Calculated properties

Formula	Symmetry	Theory	Remark	Result
trigonal Cs2Sn(NH2)6	No. 147	r2SCAN+rVV10	-	field gradient Vzz (Cs) 6.67 ×10²¹ V/m²; field gradient's asymmetry (Cs) 0.00; quadrupole coupling size (Cs) 0.553 MHz; highest NQR line (Cs) 0.119 MHz; field gradient Vzz (Sn) -1.15 ×10²¹ V/m²; field gradient's asymmetry (Sn) 0.00
monoclinic rubidium copper nickel fluoride Rb3CuNi2F9	No. 12	r2SCAN+U	-	net moment 0.00 μB per atom
tetragonal ordered Ba0.8Sr0.2F2	No. 87	DFT-HSE06	-	calculated band gap 8.75 eV
orthorhombic magnesium rhodium arsenide Mg5Rh6As	No. 71	DFT-r2SCAN	metallic, and in good metals electrons carry most of the heat	bulk over shear modulus 1.79; longitudinal sound speed 5.60 km/s; transverse sound speed 3.17 km/s; mean sound speed 3.52 km/s; Debye temperature 431 K; minimum lattice thermal conductivity 1.1 W/(m K)